Calculated properties

r2SCAN on HSE06 geometries gives Al on Ti's site next to F on O's site in rutile TiO2 (P42/mnm) (charge +1, spin 1/2, about C1 symmetry, nucleus: O with 3 Ti at 1.90 to 2.01 Å, 2.79 Å from the atom with the most spin, mean of 2 alike) a quadrupolar coupling constant χ of oxygen-17 of 1.32 MHz and a spin-up minus spin-down electron count in the atom's Voronoi cell of 0.027 electrons.

r2SCAN+rVV10 gives the reaction O-H* + SiH3(NiPr2) → O-SiH3* + HNiPr2 (first ligand exchange) on Si(111), with one OH on each top Si atom (1.15 nm² cell) (remark: its k-points omit Γ, so the gap may be too wide) an E_HOMO − E_vac of the slab before the reaction step of -4.56 eV, a pre-reaction slab LUMO (vs. vacuum) of -3.25 eV, an energy of the slab's highest occupied state with respect to vacuum after reaction and desorption of any gaseous byproduct of -4.61 eV and a lowest unoccupied energy level of the product slab with respect to vacuum, without any gaseous by-product of -3.31 eV.

harmonic transition-state theory on optB88-vdW//rev-vdW-DF2 gives the reaction SiH2I2* → SiHI2* + H* on Si-terminated C54-TiSi2(111) precovered with 4.4 CH3CH(CH3)O per nm² (1.36 nm² cell) (remark: the same calculation in rev-vdW-DF2 missed its lab check on clean surfaces' barriers; the surface itself rearranges; the layer rearranges into a higher form than its reference, and a lower one may exist; the layer has a lower arrangement that the search missed; counts from the reactant's rearranged layer; the top may be too high, as its layer is in a higher form than the reactant's; the search may have missed a lower arrangement of the layer) a log10 of the reverse rate constant in s⁻¹ at 300 °C, per site at unit coverages of 1.2.

r2SCAN molecular dynamics gives the recoil ejection of GeCl from the surface of Ge(100)-(2×1):Cl with one Cl per dimer Ge atom (kick 25° from the outward normal at a random open azimuth to the group GeCl as a whole, which has 3 Ge-Ge bonds to the surface and whose Ge lies 2.03 Å below the highest atom, 1.28 nm² cell at 0 K, one trajectory after a recoil of 6.356 eV, the departing fragment being the kicked atoms with any ligands that hung on them, less any that have broken away) an E⊥ of the departing fragment at 198.44 fs of 0.68 eV, an E⊥ of the departing fragment at 242.41 fs of 0.56 eV, an E⊥ of the departing fragment at 304.89 fs of 0.45 eV and an E⊥ of the departing fragment at 354.01 fs of 0.46 eV.

G0W0@ωB97X-D3(BJ)//ωB97X-D3(BJ) predicts that gaseous Hf(NCO)4 (name: tetrakis(isocyanato)hafnium) (remark: not checked against measurements) has an ionisation energy of occupied level 1, counted from the highest, degenerate levels grouped of 11.4 eV, an ionisation energy of occupied level 2, counted from the highest, degenerate levels grouped of 11.9 eV, an ionisation energy of occupied level 3, counted from the highest, degenerate levels grouped of 12.3 eV, an ionisation energy of occupied level 4, counted from the highest, degenerate levels grouped of 16.3 eV, an ionisation energy of occupied level 5, counted from the highest, degenerate levels grouped of 16.7 eV and an ionisation energy of occupied level 6, counted from the highest, degenerate levels grouped of 17.3 eV.

PBE0-D3(BJ)/SMD//B3LYP-D4 gives the attack of aqueous F⁻, accompanied by NH₄⁺, that breaks the Si–Si bond of the Si cluster model SiH(SiH₃)(OH)-SiH₃ (3 further explicit waters, etchant at 1 mol/L, its parts already together, associative path) (remark: this method missed its lab check) a ΔGRC relative to isolated reactants (T = 25 °C) of 12.0 kJ/mol, an activation free energy from the separated reactants to the first transition state (Si–F bond formation) at 25 °C of 44.9 kJ/mol, a ΔG of the first intermediate (adduct) vs. separated reactants at 25 °C of 34.8 kJ/mol, a ΔG(separated reactants → TS2) for Si–Si bond cleavage at 25 °C of 62.2 kJ/mol, a relative Gibbs energy ΔG of INT2 (bond cleaved, incoming group bound to the central atom, 25 °C, separated reactants as zero) of 57.3 kJ/mol and a Gibbs free energy of TS3 (H transfer) relative to the separated reactants at 25 °C of 49.7 kJ/mol.

DFT-PBEsol predicts that the band of the O-H stretch of OH bonded to Ga (4 modes per cell) at the reacting site before the step O-H* + SiMe3(NMe2) → O-SiMe3* + HNMe2 on GaAs(110), with one OH on each top Ga and one H on each top As (1.4 nm² cell) has an intensity-weighted band centre (harmonic) of 3680 cm^-1.

r2SCAN+rVV10 predicts that Pca2₁ HfO₂ with 12.5% Y on cation sites and compensating vacancies on 3.12% of O sites, dopants filling adjacent cation planes perpendicular to the b axis in turn (stress-free, Hf28Y4O62 cell, single domain, axis 1 the long one and 3 along the polarization as counted from fluorite) (remark: not checked against measurements) has a C44 of 82 GPa, a C55 of 71 GPa and a C66 of 107 GPa.

DD-PBE0 on HSE06 geometries gives the Al–Y complex (Al_Hf–Y_Hf) in polar orthorhombic hafnium oxide (Pca2₁) (charge -1, spin 1/2, about C1 symmetry, nucleus: Hf with 7 O at 2.02 to 2.29 Å, 2.29 Å from the atom with the most spin) (remark: this charge is never the stable one; the electron may be partly the host's own; the isotropic part lacks core polarization) an isotropic hyperfine coupling constant of ¹⁷⁷Hf of -9.12 MHz and an axial part (A∥ − A_iso)/2 of the ¹⁷⁷Hf hyperfine tensor of -0.26 MHz.

r2SCAN ΔSCF on r2SCAN+rVV10 geometries gives a surface Ag atom (bonded to 9 Ag, and to Cl of the adsorbate; level with the adsorbate-free surface's top heavy atom; one of 7 alike) beside the adsorbed product of the step MoCl5 → MoCl4* + Cl* on adsorbate-free Ag(111) (coverage 0.87 per nm²) (remark: its lab check passed, but had no case like this; may be in another magnetic state; the product may have lower forms) an Ag 3d5/2 core-level binding energy relative to EF (calibrated against one experimental peak) of 366.53 eV, an Ag 3d5/2 core-level shift with respect to the substrate line of -1.78 eV, an initial-state contribution to the Ag 3d5/2 core-level shift relative to the substrate peak of -0.33 eV and a final-state contribution to the Ag 3d5/2 core-level shift relative to the substrate peak of -1.45 eV.

HSE06 ΔSCF gives a Si atom (bonded to 2 O at 1.61 to 1.63 Å and 2 Si at 2.31 to 2.34 Å; bonded to the added O; 0.6 Å into the Si from the interface) at interstitial O (charge 0; 2.0 Å into the Si from the interface) in a stack of SiO₂ on (110) silicon (remark: atoms' shifts narrowly missed their lab check; one small model of the interface; the frozen core made Si's shifts 12% too large in test molecules) a Si 2p core-level shift relative to the mean binding energy inside defect-free Si of 1.42 eV.

r2SCAN on r2SCAN+rVV10 geometries gives an O atom (bonded to Ti of the surface; accepting an H bond from O) of reacted H2O2 (split into O (on Ti) and H2O (with no bond to the surface)) on TiN(111), with a full layer of NH in the places of the next N (coverage 1.08 per nm²) (remark: an idealized termination; other products may be lower) a ground-state q_Bader(O) of -1.05 e, a QTAIM charge of O in the presence of the core hole, including the hole's charge of -0.68 e and a Bader electrons gained by the adsorbate upon core-hole creation (overestimates the charge transfer) of 0.60.

DFT-r2SCAN predicts that an O vacancy near the amorphous SiO₂/β-Ga₂O₃(2̄01) interface (4.2 Å into the amorphous SiO2 from interface 2, at a site bonded to 2 Si, Fermi level at the VBM of β-Ga2O3, against O2 molecules) (remark: one site in one model; not checked against measurements) has a formation energy of the defect with charge q = +2 of 1.38 eV, a formation energy of the defect with charge q = +1 of 3.59 eV and a formation energy of the defect with charge q = 0 of 6.17 eV.

DFT-r2SCAN predicts that SiC (silicon carbide) (P6₃mc) (6H polytype, in shear on (0001) along [1-100], other stresses relaxed) has a d(Si–C) of the most stretched bond at shear strain γ = 17.5% of 1.966 Å, a d(Si–C) of the most stretched bond at shear strain γ = 21% of 1.990 Å, a d(Si–C) of the most stretched bond at shear strain γ = 24.5% of 2.019 Å, a d(Si–C) of the most stretched bond at shear strain γ = 26.2% of 2.042 Å and a d(Si–C) of the most stretched bond at shear strain γ = 26.7% of 2.047 Å.

r2SCAN with half a core hole predicts that an O atom (neighbours Ga at 1.83 Å (which has 4 O), In at 2.06 Å (5 O), In at 2.11 Å (5 O); 2.66 Å from the defect) at an O vacancy (charge +2; the missing O was bonded to 2 In and 1 Ga; nearest metals In at 2.3 Å, Ga at 2.6 Å, In at 2.8 Å, Zn at 3.0 Å and In at 3.8 Å) in amorphous In-Ga-Zn oxide (In:Ga:Zn = 4:1:1) (1 eV broadening, energy scale calibrated to ZnO's measured peak) (remark: such values missed their lab check; a learned potential made the glass) has an O K-edge onset energy (σ = 0.25 Mb) of 531.72 eV, an O K-edge XAS intensity-weighted average energy (IWAE, 528–548 eV) of 538.67 eV, an oxygen K-edge absorption peak energy (1st of 2 peaks) of 533.5 eV and an O K-edge absorption peak energy (2nd of 2 peaks) of 539.1 eV.

DFT-r2SCAN predicts that wz-AlN:Ca,Hf with 16.7% Ca and 16.7% Hf as percentages of all cation sites ((0001) film at 0% biaxial strain, one quasi-random Al32Ca8Hf8N48 cell, lowest unconstrained path found for polarization reversal in 48 formula units) (remark: not checked against measurements) has a switching barrier Eb of 36.7 meV per formula unit.

DFT-r2SCAN predicts that CrSi₂ (chromium disilicide) (P6₂22) (C40 structure, in shear on (11-21) along [1-100], other stresses relaxed) has a volumetric strain at a shear strain of 1.4% of 0.0 %, a volumetric strain at a shear strain of 3.5% of 0.1 %, a volumetric strain at a shear strain of 7% of 0.4 %, a volumetric strain at a shear strain of 10.5% of 1.0 %, a volumetric strain at a shear strain of 14% of 1.7 % and a volumetric strain at a shear strain of 17.5% of 2.7 %.

RPBE//rev-vdW-DF2 gives the reaction Ru(Me-amd)2(CO)2* → Ru(Me-amd)2(CO)* + CO* on Ru(0001) precovered with 5.7 NH per nm² (1.59 nm² cell, Me-amd: N,N'-dimethylacetamidinate) an apparent activation energy relative to the gas-phase reactant of 1.19 eV.

r2SCAN+rVV10 predicts that polar orthorhombic ZrO₂ (space group 29) with cation-site Ga at 12.5% and compensating O vacancies on 3.12% of the O sublattice ((111) film at 0% biaxial strain, one quasi-random Zr28Ga4O62 cell, single domain, axis 1 the long one and 3 along the polarization as counted from fluorite) (remark: not checked against measurements; the polar phase is strongly distorted) has a C44 of 64 GPa, a C55 of 51 GPa and a C66 of 65 GPa.

r2SCAN with semicore states predicts that an O atom (bonded to 2 In and 2 Zn at 1.90 to 2.17 Å) in indium zinc oxide (amorphous, 1 In per 2 Zn) (defect-free, quenched sample 4) (remark: such values missed their lab check; a learned potential made the glass) has a nuclear quadrupole coupling constant C_Q of ¹⁷O of -2.05 MHz.

DFT-r2SCAN gives the Be–F complex (Be_Ga–F_O) in beta-gallium oxide (charge 0, on the Ga site with 4 O at 1.84 to 1.87 Å and the O site with 3 Ga at 1.84 to 1.94 Å, atom: O with 1 Be at 1.61 Å and 3 Ga at 2.03 to 2.07 Å, 1.6 Å from the defect) an O Bader charge q (ground state) of -1.44 e and an O Bader charge variation ΔQ with respect to the perfect lattice of -0.13 e.

r2SCAN on HSE06 geometries predicts that As on N's site next to B on Ga's site in wurtzite GaN (P63mc) (charge +1, spin 1/2, about Cs symmetry, nucleus: Ga with 4 N at 1.93 to 2.01 Å, 4.77 Å from the atom with the most spin, mean of 2 alike) (remark: the isotropic part lacks core polarization; in a test radical the isotropic part was over 25% off the all-electron value) has an A_iso(⁶⁹Ga) of 12.6 MHz and a b(⁶⁹Ga) (axial hf term, A∥ = a + 2b) of 7.23 MHz.

RPBE//rev-vdW-DF2 predicts that CH₃CHI on I-precovered Rh(111) (5.0 I/nm²) (1.01 nm² cell) (remark: the same calculation in rev-vdW-DF2 missed its lab check on clean surfaces) has a reaction energy to form it from the gases CH₄, HI and H₂ of 3.09 eV.

DFT-HSE06 gives a Sn-on-Hf substitution (Sn_Hf) in hafnon (hafnium silicate) (charge -1, spin 1/2, about D2d symmetry, nucleus: O with 1 Si at 1.61 Å, 1 Hf at 2.17 Å and 1 Sn at 2.20 Å, 2.2 Å from the atom with the most spin, mean of 4 alike) (remark: this charge is never the stable one) an isotropic ¹⁷O HFCC of -105 MHz, a ¹⁷O dipolar hyperfine coupling T (A∥ = a_iso + 2T) of -9.88 MHz, a quadrupolar coupling constant χ of oxygen-17 of 3.24 MHz, an EFG asymmetry parameter η of 0.83, a spin-up minus spin-down electron count in the atom's Voronoi cell of 0.070 electrons and a s-orbital spin population in the atom's PAW sphere of 0.012 electrons.